DFT results

Compound; Space group; Case; Method; Remark; Result
La3Ti2O7; I4/mmm; (101) surface, ending in half a plane of La over O, La and O; r2SCAN; -; mean of the two principal surface stresses (tension positive) 0.9 N/m
KAlH4P4O14; P-1; (-122) surface, ending in H (out of HPO) over HO2 (out of HPO6), HPO, PO4 (out of HPO6), KAl, HPO6, PO (out of HPO) and HPO, from the bulk band edges; r2SCAN+rVV10; -; EA 0.6 eV
monoclinic BaRuO₄(010); P2₁/c; terminated by a half-occupied layer of O, with O, BaRuO, O, O, BaRuO, O, 2 O and O beneath; r2SCAN; -; on-site magnetic moment μ of the outermost Ru atoms 0.78 Bohr magnetons
orthorhombic Ba₂AsSe₃Br; Pnma; Hᵢ, at the allowed chemical potentials that minimize its formation energy; r2SCAN+rVV10 with HSE06 band edges; -; "E_f(q = +1, E_F = E_VBM) 0.51 eV; E_f(q = 0, E_F = E_VBM) 1.75 eV; E_f(q = -1, E_F = E_VBM) 3.09 eV"
RbNbO3; P4mm; interstitial O; r2SCAN with HSE06 band edges; further charges may be stable; "charge-state transition level (0/-2) referenced to the VBM 1.85 eV; charge-state transition level (0/-2) under the CBM 1.22 eV"
tetragonal iron(II) aluminate(001); I4₁/amd; terminated by a half-occupied layer of Fe, with 2 O beneath; r2SCAN+U; -; Δz of surface Fe (positive away from the slab center) -0.48 Å
monoclinic LaTa₃O₉; C2/m; Hᵢ, at the allowed chemical potentials that minimize its formation energy; r2SCAN with HSE06 band edges; -; formation energy with the Fermi level at midgap -0.53 eV
tetragonal La₂Ti₃VO₁₀; I4̄m2; -; r2SCAN; -; calculated band gap E_g 0.0 eV
hexagonal SmCrGe₃(101̄1); P6₃/mmc; Ge-terminated, with Sm beneath; r2SCAN; -; work function Φ 3.8 eV
orthorhombic La₃Pt₄Ga₄(001); Immm; La-terminated, with 2 Ga beneath and, on the other side, LaPt₂-terminated, with La beneath; r2SCAN; -; "mean surface energy γ 1.18 J/m^2; average isotropic surface stress (positive = tensile) 1.1 N/m"
cubic Mg₃ZnTe₄; P4̄3m; Te_Zn; r2SCAN+rVV10 with HSE06 band edges; -; photoluminescence linewidth at 300 K for recombination of a valence-band hole with the defect in charge state -1 0.50 eV
tetragonal Sr₅TeSe₄(310); I4/m; Sr-terminated, with Sr₃TeSe₄ beneath, from the bulk band edges; HSE06; -; EA 2.1 eV
monoclinic Ag₂In₂SeS₃; C2; N_S, 2b position, fractional coordinates 0, 0.25, 0.5, optimal growth conditions for forming the defect; r2SCAN+rVV10 with HSE06 band edges; -; "E_f(q = +1, E_F = E_VBM) 4.41 eV; E_f(q = 0, E_F = E_VBM) 3.61 eV; E_f(q = -1, E_F = E_VBM) 4.18 eV"
α-aluminium oxide; R3̄c; Ti_Al-Zr_Al pair; r2SCAN; -; "binding energy of the complex (positive if bound) for Ti_Al⁺¹ + Zr_Al⁺¹ → (Ti_Al–Zr_Al)⁺² -0.33 eV; binding energy of the complex (positive if bound) for Ti_Al⁰ + Zr_Al⁺¹ → (Ti_Al–Zr_Al)⁺¹ 0.23 eV; binding energy of the complex (positive if bound) for Ti_Al⁰ + Zr_Al⁰ → (Ti_Al–Zr_Al)⁰ 1.45 eV; binding energy of the complex (positive if bound) for Ti_Al⁻¹ + Zr_Al⁰ → (Ti_Al–Zr_Al)⁻¹ 1.45 eV; binding energy of the complex (positive if bound) for Ti_Al⁻¹ + Zr_Al⁻¹ → (Ti_Al–Zr_Al)⁻² 1.11 eV"
orthorhombic Ca₂PdPtZn(110); Imm2; Zn-terminated, with Ca beneath and, on the other side, Ca-terminated, with PdPt beneath; r2SCAN; -; "mean surface energy γ 1.04 J/m^2; average isotropic surface stress (positive = tensile) 1.3 N/m"
WTe0.233Se1.767; P63/mmc; random alloy; r2SCAN+rVV10; -; volume 21 A^3/atom